Simulation summary

RuPaSiP₇ (P-3) by HSE06 hybrid DFT -> calculated band gap 0.92 eV
MoB₄(10-11) surface (R-3m) by r²SCAN+rVV10 -> surface energy 2.74 J/m2
ScSbS (P2₁/m) by r2SCAN meta-GGA -> density 4.44 g/cm³, cohesive energy 4.55 eV/atom, states at Fermi level 0.153 per eV per atom
ordered In₀.₂₅Al₀.₇₅N (P-43m) by r2SCAN meta-GGA -> energy of formation -1.17 eV/atom
ZnNa₂F₄ (Pbam) by r2SCAN meta-GGA -> volume 11.9 Å³/atom
WP (P42mc), (103) surface by r2SCAN meta-GGA -> surface energy 2.04 J/m2
chalcopyrite ZnSiN₂ by HSE06 hybrid DFT -> calculated band gap 4.59 eV
GaMgLi (Pnma) by r2SCAN meta-GGA -> ratio of the second-greatest to the greatest of the three principal plasma energies 0.87, share of sunlight that a flat surface absorbs 29 %, transmittance of daylight through a film 10 nm thick 13 %, plasmonic quality −ε1/ε2 at 300 nm 1.65, reflectance at 300 nm 73 %, contrast of the reflectance between polarisations at 300 nm 7 points
Co7ZnB4 (Amm2) by r2SCAN meta-GGA -> energy of formation -0.13 eV/atom
Cd₃Cs₂Te₄ (Ibam) by r²SCAN+rVV10 -> density 5.42 g/cm³, energy above competing phases -35 meV/atom, cohesive energy 2.60 eV/atom; vs experiment: Cd3Cs2Te4 (phase not stated): density = 5.54 g/cm³
Cu₃Y₃O₈ (P2₁) by r2SCAN meta-GGA -> density 5.20 g/cm³, energy above competing phases 53 meV/atom, cohesive energy 5.74 eV/atom
VTi₂O₆ (P4₂/mnm) by r²SCAN+rVV10 -> energy of formation -3.12 eV/atom
BiNaTeSe (F-43m) by AMSET without the carriers' screening of phonons (r²SCAN's bands fitted to HSE06's, with spin-orbit coupling) -> share of polar phonons in the pure crystal's scattering of holes at 900 K 98 %, ratio of the best axis's peak power factor with holes at 900 K by AMSET to the worst axis's at that doping 1.0, peak power factor with holes at 900 K by AMSET along the best axis 7.8 μW/(cm K²), conductivity with 10¹⁹ holes per cm³ at 900 K by AMSET 2 S/cm, mobility with 10¹⁹ holes per cm³ at 900 K by AMSET 1 cm²/(V s)
Li3Ti4PdPt3In3Sn (R3m) by HSE06, on the structure from r²SCAN+rVV10 -> electronic permittivity in HSE06 19.43
BP₃O₆N₂ (C2) by an optimally tuned hybrid (PBE-based) -> calculated excess of the least direct gap over the band gap, by the optimally tuned hybrid 0.54 eV, tuned share of exact exchange at short range 33.3 %, spread of the Wannier function that it's tuned on 1.52 Å²
Y₃CO (C2/m) by r2SCAN meta-GGA -> energy of formation -1.50 eV/atom
CaGeN₂ (P4₁2₁2) by r2SCAN meta-GGA -> density 4.32 g/cm³, energy above competing phases 23 meV/atom, cohesive energy 4.65 eV/atom
Nb₃LuO₆ (P6₃/mcm) by r²SCANh -> energy of formation -2.99 eV/atom
PtW(011) surface (Pmma) by r2SCAN meta-GGA -> surface energy 2.68 J/m2
CsAsO3 (Cmce) by r2SCAN meta-GGA -> electronic permittivity by r2SCAN 2.43
Hg(IO3)2 (P21) by r²SCAN+rVV10 -> shear modulus 17 GPa, Young's modulus 45 GPa
CaBeAsP (P21/m) by r2SCAN meta-GGA -> net moment 0.00 μB/atom
SiAsSe₃ (R-3) by HSE06+D3 -> volume 23.6 Å³/atom
Fe₃OF₅ (Cmmm), temperature: 300, grain: 50 by Boltzmann equation in r²SCAN+U (remark: without scattering by spins) -> mean lattice thermal conductivity at 300 K by the Boltzmann equation in r2SCAN+U 6.30 W/(m K), lattice thermal conductivity in its worst direction at 300 K by the Boltzmann equation in r2SCAN+U 5.79 W/(m K), ratio of the best direction's lattice thermal conductivity to the worst's at 300 K by the Boltzmann equation in r2SCAN+U 1.15, mean lattice thermal conductivity in r2SCAN+U at 300 K in grains of 50 nm 4.5 W/(m K)